Calculated properties

## triclinic silver bismuth bromide (Ag₅Bi₂Br₁₂) (No. 2)
r²SCAN+rVV10 results
calculated energy gap including spin-orbit interaction: 0.00 eV

## monoclinic potassium sodium iridium oxide (K₂Na₂IrO₄) (No. 14)
r²SCAN results
average QTAIM charge of K: 0.82 e
average QTAIM charge of Na: 0.86 e
average QTAIM charge of Ir: 1.35 e
average QTAIM charge of O: -1.18 e

## HgCd(SCN)4 (I-4)
r²SCAN results
DOS effective mass md* of the conduction band: 1.9 mₑ
effective density of states for electrons at T = 300 K: 6.7e+19 cm⁻³
energy difference between the first and second conduction bands: 1.92 eV
hole mass: 13 mₑ
hole density-of-states effective mass: 17 mₑ
effective density of states for holes at T = 300 K: 1.8e+21 cm⁻³

## orthorhombic intermetallic FePt₅ (No. 65)
r²SCAN results
minimum iron–platinum bond distance d_min: 2.69 Å
nearest-neighbour Pt–Pt distance: 2.71 Å

## orthorhombic intermetallic WRh₂Ir (No. 63)
r²SCAN results
E_f: -0.32 eV atom⁻¹

## SrLa2Mn6Ge6 (I4/mmm)
r²SCAN results
La 5d orbital occupancy per atom: 2.2
barycentre of the filled part of the La 5d band referenced to the Fermi energy: -2.79 eV
La 4f orbital occupancy per atom: 0.2
barycentre of the filled part of the La 4f band referenced to the Fermi energy: -1.89 eV
Mn 3d orbital occupancy per atom: 5.6
barycentre of the filled part of the Mn 3d band referenced to the Fermi energy: -3.26 eV

## orthorhombic intermetallic Ti₆Rh₅Pt (No. 71)
r²SCAN results
Ti 3d orbital occupancy per atom: 2.8
barycentre of the filled part of the Ti 3d band referenced to the Fermi energy: -2.39 eV
Rh 4d orbital occupancy per atom: 8.3
barycentre of the filled part of the Rh 4d band referenced to the Fermi energy: -3.29 eV
Pt 5d orbital occupancy per atom: 8.9
barycentre of the filled part of the Pt 5d band referenced to the Fermi energy: -4.40 eV

## trigonal silver gold antimonide (Ag₇Au₃Sb) (No. 156)
r²SCAN results
interband contribution to ε2 at 3 eV: 6.8
interband contribution to ε2 at 5 eV: 4.2

## tetragonal intermetallic MoCrNi₁₄ (No. 123)
r²SCAN results
resistivity–mean free path product along the worst axis: 18.2 ×10⁻¹⁶ Ω m²
degree of spin polarization of the current: 1 %

## GePN3 (P21)
r²SCAN results
elastic stiffness C11: 198 GPa
elastic stiffness C12: 26.1 GPa
elastic stiffness C13: 61.0 GPa
elastic stiffness C22: 320 GPa
elastic stiffness C23: 54.8 GPa
elastic stiffness C33: 317 GPa

## Rb4CdPu3O12 (Im-3m)
r²SCAN results
convex hull distance ΔE_hull: 11 meV atom⁻¹
cohesive energy: 4.81 eV atom⁻¹
theoretical density: 7.30 g/cm3
formation energy with SOC: -2.481 eV atom⁻¹

## monoclinic thallium neptunium tin sulfide (Tl₃NpSn₂S₆) (No. 12)
r²SCAN+rVV10 results
volume: 26.1 A^3/atom

## AgAlSnSe4 (Imma)
HSE results
calculated energy band gap: 0.62 eV
observed: AgAlSnSe4 (tetragonal): band gap 1.85 eV

## cubic strontium manganese iron oxide (Sr₄MnFe₃O₁₂) (No. 229)
r²SCAN+U results
manganese site moment: 2.89 μ_B
iron site moment: 3.48 μ_B

## orthorhombic sodium niobium sulfide (Na₃NbS₄) (No. 43)
r²SCAN results
Bader volume averaged over Na sites: 9.9 Å3
Bader volume averaged over Nb sites: 14.3 Å3
Bader volume averaged over S sites: 36.8 Å3

## La2Au5Zn5 (Pmmm)
r²SCAN results
unscreened free-carrier plasma energy ħω_p: 4.82 eV
lowest unscreened intraband plasma energy over electric-field directions: 4.29 eV
lowest bulk plasmon energy: 10.45 eV
LSPR quality factor −ε′/ε″ (λ = 633 nm): 0.72
opaque-surface solar absorptance α_sol: 32 %
visible transmittance T_vis at a film thickness of 10 nm: 34 %